Rh1 Si1 (Pnma), I at a vacancy trap on the Rh sublattice, I with 5 Rh and 5 Si neighbors, one Si leaving its site to form the antisite Si_Rh by r2SCAN (remark: not checked against measurements; the lowest interstitial has a host atom off its site, which may take a high barrier to reach; the small cell strains the interstitial, raising its energy) -> interstitial I–vacancy binding energy without zero-point correction (positive = attractive) 2.72 eV, E_b of interstitial I to the vacancy (with ZPE, E_b > 0 for attraction) 2.72 eV
Ir1 Si1 (Pnma), I at a vacancy trap on the Si sublattice, I coordinated by 6 Ir and 4 Si by r2SCAN+rVV10 on rescaled r2SCAN geometries (remark: not checked against measurements; the lowest interstitial has a host atom off its site, which may take a high barrier to reach; the small cell strains the interstitial, raising its energy) -> interstitial I–vacancy binding energy without zero-point correction (positive = attractive) 5.40 eV, trapping energy of interstitial iodine at the vacancy (positive if trapping is favourable, including r2SCAN zero-point energy) 5.40 eV
Al1 Ni3 (Pm3̄m), I at a vacancy trap on the Al sublattice, nearest neighbors of I: 12 Ni by r2SCAN (remark: not checked against measurements; run without spin, though r2SCAN would give the crystal moments; the lowest interstitial has a host atom off its site, which may take a high barrier to reach; in the undisturbed crystal it would dissolve less, bind to vacancies much more strongly and perhaps move faster; the small cell strains the interstitial, raising its energy) -> interstitial I–vacancy binding energy without zero-point correction (positive = attractive) 6.50 eV, E_b of interstitial I to the vacancy (with ZPE, E_b > 0 for attraction) 6.50 eV